- RaWS4 (I-4): HSE06 computed E_gap 2.53 eV